Computed values

We ran PBEsol on HSE06 geometries on carbon incorporated on the oxygen sublattice (C_O) in monoclinic zirconium(IV) oxide (space group P2_1/c, #14) (charge +3, spin 1/2, on the O site with 3 Zr at a mean 2.09 Å, about C1 symmetry, nucleus: Zr with 6 O at 2.06 to 2.21 Å and 1 C at 2.33 Å, 2.33 Å from the atom with the most spin) (remark: the isotropic part is numerically unsure by about 3 MHz; the isotropic part lacks core polarization) and found that its isotropic ⁹¹Zr HFCC is 4.62 MHz.